Calculated properties

compound; symmetry; system; theory; result
Rh7Si; No. 25; -; TM; density of states within about 0.4 eV of the Fermi level 1.265 states/eV per atom
Ti6In2N (111); No. 225; 14.3 Å film; HSE06; computed band gap 0.00 eV
low-temperature orthorhombic La2CuO4; -; bismuth substituting for copper, 1 in 4; r2SCAN; substitution energy 2.24 eV
CrTe2I; C2/m; -; HSE06+D3(BJ); computed band gap 0.56 eV